Simulation summary

At the PBEsol+DMFT level, Al₆CoFeMn₄ (space group Amm2) shows a calculated band gap of 0.0 eV. According to GW (G0W0 from r2SCAN), Bi₆S₂Te₇ (space group C2/m) (-4.5% biaxial strain parallel to (100), zero out-of-plane strain) has a calculated band gap of 0.5 eV.